First-principles data

[r2SCAN] beta-strontium disilicide (#141), K_Sr defect, substituted fraction x = 1/10: ΔE_sub = 1.89 eV
[r2SCAN] rock-salt magnesium oxide, Fe_Mg defect, substituted fraction x = 1/27 (remark: doubtful: it includes the strain energy of another functional's geometry): ΔE_sub = 4.15 eV
[PET-OMat-S (machine-learned potential)] rock-salt sodium hydride, Mg_Na defect, substituted fraction x = 1/16: ΔE_sub = 0.96 eV
[r2SCAN] NbWO₄ (#187), Bi_W defect, +1.5% biaxial strain in the (0001) plane, 1/4 doping (remark: doubtful: it includes the strain energy of another functional's geometry): ΔE_sub = 6.69 eV
[PBEsol] ordered Sn₀.₂₅Ge₀.₇₅ (#31), Al_Sn defect (site 1 of 2), substituted fraction x = 1/8: ΔE_sub = 0.04 eV
[MACE-MPA-0 (machine-learned potential)] dititanium carbide (#12), B_C defect, substituted fraction x = 1/12: ΔE_sub = 1.26 eV
[PBEsol] NbSi₃C₄ (#156), P_Si defect (site 2 of 3), substituted fraction x = 1/12: ΔE_sub = 0.85 eV
[PBE] beta-gallium nitride, As_N defect, substituted fraction x = 1/27: ΔE_sub = 3.10 eV
[r2SCAN+rVV10+SOC] TlGaSeTe (#187), Sb_Te defect, substituted fraction x = 1/8 (remark: doubtful: it includes the strain energy of another functional's geometry): ΔE_sub = 1.22 eV
[optB88-vdW] SrScB4C4 (P4/m), Nb substituting for Sc, 1 in 4 (remark: doubtful: it includes the strain energy of another functional's geometry): ΔE_sub = 2.35 eV
[PBEsol] ordered In₀.₅Ga₀.₅Te (#166), Sn_Ga defect, substituted fraction x = 1/7: ΔE_sub = 0.02 eV
[SevenNet-0 (machine-learned potential)] rutile tin dioxide, P_O defect, +2% biaxial strain in the (001) plane, 1/16 doping: ΔE_sub = 5.52 eV
[PBE] MoReS₂Te₂ (#44), Bi_Re defect, substituted fraction x = 1/4: ΔE_sub = 2.13 eV
[MACE-MPA-0 (machine-learned potential)] GaAlPAs (#160), Sn_Al defect, substituted fraction x = 1/7: ΔE_sub = 1.00 eV
[r2SCAN] anatase-type zirconia (#141), Hf_Zr defect, substituted fraction x = 1/18 (remark: doubtful): ΔE_sub = -0.20 eV
[LDA] In2GaP2Bi (P3m1), Sn substituting for Bi, 1 in 4 (remark: doubtful: it includes the strain energy of another functional's geometry): ΔE_sub = -0.15 eV
[PBEsol] CuAu-ordered AlInAs2 (P-4m2), Zn substituting for In, 1 in 8: ΔE_sub = 0.55 eV
[PET-OMat-S (machine-learned potential)] ordered Ge₀.₇₅Si₀.₂₅ (#156), As_Si defect, substituted fraction x = 1/9: ΔE_sub = 0.14 eV
[PBEsol] AlScGaN₃ (#107), Cd_Ga defect, substituted fraction x = 1/5: ΔE_sub = 2.85 eV
[PBEsol] InGaSSe, Pb substituting for In in a sheet, 1 in 9: ΔE_sub = 1.42 eV
[TPSS] ordered Ge₀.₁Si₀.₉ (#8), In_Si defect (site 3 of 9), substituted fraction x = 1/27 (remark: doubtful: it includes the strain energy of another functional's geometry): ΔE_sub = 1.22 eV
[r2SCAN] HfZr4O10 (I4/m), Y substituting for Hf, 1 in 4 (remark: doubtful: it includes the strain energy of another functional's geometry): ΔE_sub = 2.18 eV
[MACE-MPA-0 (machine-learned potential)] HfZrSi₂O₈ (#119), Bi_Si defect (site 1 of 2), substituted fraction x = 1/6: ΔE_sub = 8.60 eV
[r2SCAN+rVV10] GeSb₂STe₃ (#160), Au_Ge defect, substituted fraction x = 1/4: ΔE_sub = 0.52 eV
[vdW-DF-cx] Bi₂Sb₂S₃Se₃ (#8), As_Se defect (site 1 of 3), substituted fraction x = 1/9 (remark: doubtful: it includes the strain energy of another functional's geometry): ΔE_sub = 1.33 eV
[RPBE] In2PSb (R3m), Cd substituting for In (next to 1 P and 3 Sb), 1 in 14 (remark: doubtful: it includes the strain energy of another functional's geometry): ΔE_sub = 0.56 eV
[PW91] Ba2TiZrO6 (Fm-3m), Bi substituting for Zr, 1 in 4 (remark: doubtful: it includes the strain energy of another functional's geometry): ΔE_sub = 8.84 eV
[rev-vdW-DF2] TaMoSe3Te (P3m1), P substituting for Te, 1 in 4: ΔE_sub = 0.21 eV
[PBE] CaF2-type nickel disilicide, Mn_Ni defect, substituted fraction x = 1/8 (remark: doubtful: it includes the strain energy of another functional's geometry): ΔE_sub = -0.08 eV
[PBE+D3] ordered GeS₁.₅Se₀.₅, As_Se defect in a sheet, substituted fraction x = 1/6 (remark: doubtful): ΔE_sub = 0.96 eV
[PBE] Ba₂LaCu₂TaO₈ (#123), N_O defect (2-fold site), substituted fraction x = 1/16: ΔE_sub = 4.98 eV
[PBE] Nb₃CN₂ (#187), Mo_Nb defect (next to 3 C and 3 N), substituted fraction x = 1/12 (remark: doubtful: it includes the strain energy of another functional's geometry): ΔE_sub = 0.45 eV